Calculated properties

DFT-HSE06 gives an ultrathin sheet of Ge2ZrF8 (space group C2/m) (2 ML) (remark: doubtful) an electron effective mass of 3.54 m_e. DFT-PBEsol gives Al-site Ge (Ge_Al) (site 2 of 7) in intermetallic Ni4Cu3Al7 (space group Amm2) (7.14% Ge doping) a density of states within about 0.4 eV of the Fermi level of 0.288 states/eV per atom. DFT (LDA) gives bismuth gallium oxide (BiGaO3) (space group Pmc21) an electron effective mass of 0.42 m_e. PBEsol+DMFT gives vanadium chromium iron silicide (VCrFeSi) (space group F-43m) a largest lasting moment of a d shell in the paramagnet of 0.437 μB and a largest instantaneous moment of a d shell of 1.909 μB. DFT-r2SCAN predicts that a (010)-oriented intermetallic ScZr4In surface (space group Cmmm) (21.2 Å thin film) has a surface energy of 1.98 J/m2. HSEsol predicts that a neutral Pt vacancy (V_Pt) (site 1 of 3) in palladium platinum germanide (PdPt3Ge2) (space group Pmc21) (24 atoms per supercell) has a density of states within about 0.4 eV of the Fermi level of 0.159 states/eV per atom. optPBE-vdW predicts that a (010) film of TiW2NbO8 (about 10 Å thick (on the ordered crystal's own axes), with S for the outermost O) has a density of states within about 0.2 eV of the Fermi level of 0.499 states/eV per atom. r²SCANh predicts that Ga2In2B4As5P3 (space group P1) has a calculated band gap of 0.93 eV. DFT-HSE06 predicts that a neutral Ta vacancy (V_Ta) in intermetallic Ta2W2MoRu5 (space group P2/m) (30 atoms per supercell) has a density of states within about 0.4 eV of the Fermi level of 0.349 states/eV per atom. DFT-PBEsol predicts that a neutral N vacancy in Mn2AuN (space group R-3m) (28-atom cell, from the pure elements) has a formation energy of 1.99 eV. DFT-PBEsol gives a (100)-oriented intermetallic SrRh2Al2 surface (space group P4/nmm) (8.6 Å thin film) a density of states within about 0.2 eV of the Fermi level of 0.520 states/eV per atom. LAK gives the (110) facet of francium thallium bromide (Fr4TlBr5) (space group I4) (16.0 Å thin film) an electron affinity of 1.14 eV. HSEsol gives intermetallic Ti2VMo5 (space group I4/mmm) a density of states within about 0.4 eV of the Fermi level of 0.893 states/eV per atom. DFT-r2SCAN gives a (11-20)-oriented Ra2AsI surface (space group R-3m) (9.8 Å thin film) an electron affinity of 1.85 eV. r²SCAN+D3(BJ)-ATM gives the neutral O interstitial (O_i) in titanium molybdenum sulfide (TiMo3S8) (space group Pmm2) (24 atoms per supercell) a density of states within about 0.4 eV of the Fermi level of 0.224 states/eV per atom. r²SCAN+rVV10 predicts that the (101) facet of chromium cobalt boride (Cr2CoB2) (space group P4/mbm) (9.1 Å thin film) has a magnetic moment of 0.98 μB/atom. r²SCAN+SOC predicts that a (110)-oriented intermetallic TiNb3 surface (space group Fm-3m) (9.2 Å thin film) has a surface energy of 2.10 J/m2. DFT-HSE06 predicts that intermetallic Co4CuGa5 (space group P4/mmm) (remark: doubtful: it includes the strain energy of another functional's geometry) has a formation energy of -0.14 eV/atom. DFT-r2SCAN gives the (001) surface of ScNi2Ge3 (space group I4/mmm) (11.9 Å film) a surface energy of 1.34 J/m2. DFT-PBEsol gives the (110) surface of CoPd4Al5 (space group P4/mmm) (6.3 Å film) a work function of 4.87 eV. HISS gives a sheet of In2SeS (space group Pmn21) (2 layers) a calculated smallest direct gap of 2.409 eV. DFT-r2SCAN predicts that WMnPd14 (space group P4/mmm) has a density of states within about 0.4 eV of the Fermi level of 0.962 states/eV per atom, a spin polarisation near the Fermi level of -2.86 % and a largest spin moment on one atom of 4.242 μB. v2-sregTM predicts that a neutral Sn-on-Te antisite (3-fold site) in SnSTe (space group R3m) (24-atom cell) has a density of states within about 0.4 eV of the Fermi level of 0.351 states/eV per atom. TM predicts that Nb-site Ta (Ta_Nb) (site 2 of 2) in Mo2Nb2S3Se5 (space group P3m1) (sublattice concentration 1/6) has a density of states within about 0.4 eV of the Fermi level of 0.437 states/eV per atom.